Computed values

| formula | space group | functional | volume [Å³ per atom] |
|---|---|---|---|
| orthorhombic Ba6HfZr3O14 (barium hafnium zirconium oxide) | Amm2, #38 | MACE-MPA-0+D3(BJ) (machine-learned potential) | 16.3 |